First-principles data

Crystal; Symmetry; Case; Method; Remark; Result
orthorhombic Ca5Ag2Al; No. 69; neutral vacant Al site, 32-atom cell; HSE06; -; density of states within about 0.4 eV of the Fermi level 0.566 states/eV per atom
BaMgAg2In2; C2/m; -; HSE06; -; density of states within about 0.4 eV of the Fermi level 0.435 states/eV per atom
PtPd3Bi8; R-3; neutral Bi-on-Pd antisite, 24-atom cell; HSE06; -; density of states within about 0.4 eV of the Fermi level 0.415 states/eV per atom
hexagonal GdAl3C3; No. 194; -; r2SCAN; -; "density of states within about 0.4 eV of the Fermi level 0.043 states/eV per atom; spin polarisation near the Fermi level 68.28 %; largest spin moment on one atom 6.991 μB"
trigonal Hf2Ta3VC6; No. 156; Sc dopant on a Hf site (site 2 of 2), 1 in 8; r²SCAN+SOC; -; density of states within about 0.4 eV of the Fermi level 0.276 states/eV per atom
triclinic La6Ge3I5; No. 2; Te dopant on an I site (site 2 of 3), 1 in 10; HSE06; -; density of states within about 0.4 eV of the Fermi level 0.155 states/eV per atom
hexagonal Ti2MoAlC2; No. 186; neutral Al-on-Ti antisite defect (3-fold site), 48-atom cell; HSE06; -; density of states within about 0.4 eV of the Fermi level 0.262 states/eV per atom
tetragonal CaCoNiGe2; No. 119; -; HSEsol; -; "density of states within about 0.4 eV of the Fermi level 0.377 states/eV per atom; spin polarisation near the Fermi level 1.34 %; largest spin moment on one atom 1.645 μB"
trigonal Mg3Sc3CuGe2; No. 157; -; HSE12; -; density of states within about 0.4 eV of the Fermi level 0.257 states/eV per atom
Y6GaSb2; P31m; -; PBEsol; -; density of states within about 0.4 eV of the Fermi level 1.381 states/eV per atom
orthorhombic LaThPt4Si4; No. 65; -; PBEsol; -; "density of states within about 0.4 eV of the Fermi level 0.579 states/eV per atom; shear modulus (Hill average) 47.50 GPa; Young's modulus (Hill average) 129.6 GPa; highest zone-centre vibration of the computed cell 401.0 cm⁻¹; energy of mixing from ThPt2Si2 and LaPt2Si2 in the I4/mmm structure -0.576 meV/atom; Poisson's ratio (Hill average) 0.364"
tetragonal W2RhCo; No. 139; Ag dopant on a Rh site, 1 in 8; LDA; -; density of states within about 0.4 eV of the Fermi level 0.676 states/eV per atom
tetragonal Hf5Si4; No. 92; As dopant on a Si site (site 1 of 2), 1 in 16; HSE06; -; density of states within about 0.4 eV of the Fermi level 0.391 states/eV per atom
AlB2-type HfB2; -; Te dopant on a B site, 1 in 16; HSE06; -; density of states within about 0.4 eV of the Fermi level 0.229 states/eV per atom
tetragonal TiNb2Ru6Al3; No. 139; -; GAM; -; density of states within about 0.4 eV of the Fermi level 0.570 states/eV per atom
orthorhombic Ta3B4; No. 71; -; HSE03+SOC; -; density of states within about 0.4 eV of the Fermi level 0.241 states/eV per atom
D022 VAl3; -; Sn dopant on an Al site (site 2 of 2), 1 in 27; LDA; doubtful: the average over energy may be far from the value at the Fermi level itself, and can even change the other way; density of states within about 0.4 eV of the Fermi level 0.346 states/eV per atom
tetragonal Ca2Zn3Ga4Al; No. 115; neutral native Ca interstitial, 30-atom cell; r2SCAN; -; density of states within about 0.4 eV of the Fermi level 0.229 states/eV per atom
rock-salt InP; Fm-3m; -; rSCAN; -; density of states within about 0.4 eV of the Fermi level 0.454 states/eV per atom
trigonal LaSc2NO2; No. 164; -; TASK; -; density of states within about 0.4 eV of the Fermi level 0.221 states/eV per atom
orthorhombic Co4Al3Ge; No. 47; neutral vacant Co site (next to 6 Al, 6 Co and 2 Ge), 32-atom cell; HSEsol; -; "density of states within about 0.4 eV of the Fermi level 0.262 states/eV per atom; spin polarisation near the Fermi level 10.26 %; net spin moment of the cell 10.08 μB; largest spin moment on one atom 1.026 μB"
tetragonal Hf3Te2; No. 139; Na dopant on a Hf site (13-fold site), 1 in 15; r²SCAN+D3(BJ); -; density of states within about 0.4 eV of the Fermi level 0.477 states/eV per atom
rhombohedral La3Ru2; No. 167; K dopant on a La site, 1 in 18; r2SCAN; -; density of states within about 0.4 eV of the Fermi level 0.586 states/eV per atom
YPd6Bi; P4/mmm; -; rSCAN; -; density of states within about 0.4 eV of the Fermi level 0.412 states/eV per atom